PBEsol on HSE06 bands + spin-orbit coupling predicts that BeCdSe2 (space group P-4m2) has a hole mobility at 300 K (in the basal plane) of 118.2 cm²/(V s), a hole mobility at 300 K (along c) of 86.05 cm²/(V s), a hole mobility at 300 K (in the strained plane, on average) of 118.2 cm²/(V s) and a hole mobility at 300 K (normal to the strained plane) of 86.05 cm²/(V s). PBEsol on HSE06 bands + spin-orbit coupling predicts that rhombohedral InSe has a hole mobility at 300 K (in the basal plane) of 40.67 cm²/(V s), a hole mobility at 300 K (along c) of 298.1 cm²/(V s), a hole mobility at 300 K (in the strained plane, on average) of 40.67 cm²/(V s) and a hole mobility at 300 K (normal to the strained plane) of 298.1 cm²/(V s). In experiments on InSe (phase not stated), the hole mobility is 5 cm²/(V s). PBEsol on HSE06 bands + spin-orbit coupling gives GaAl2BN4 (space group I-4) a hole mobility at 300 K (in the basal plane) of 73.69 cm²/(V s), a hole mobility at 300 K (along c) of 75.01 cm²/(V s), a hole mobility at 300 K (in the strained plane, on average) of 73.69 cm²/(V s) and a hole mobility at 300 K (normal to the strained plane) of 75.01 cm²/(V s). PBEsol on HSE06 bands + spin-orbit coupling gives ZrTiS4 (space group P-3m1) (remark: doubtful) a hole mobility at 300 K (in the basal plane) of 17.41 cm²/(V s) and a hole mobility at 300 K (in the strained plane, on average) of 17.41 cm²/(V s).